{"compound": "pristine monoclinic HfO2(-111)", "system": "surface Hf atom (bonded to 6 O, and to O of the adsorbate; 1.4 Å below the adsorbate-free surface's top heavy atom; one of 3 alike) beside intact adsorbed dicobalt hexacarbonyl tert-butylacetylene, coverage 0.76 per nm²", "method": "HSE06 ΔSCF on r²SCAN+rVV10 geometries", "remark": "its lab check passed, but had no case like this; at best metastable, as a reacted form is lower; less sure, as electrons probably drifted into a level that the hole pulls down; less sure for a transition metal in a compound", "XPS chemical shift of Hf 4f7/2 from the substrate component [eV]": 0.13}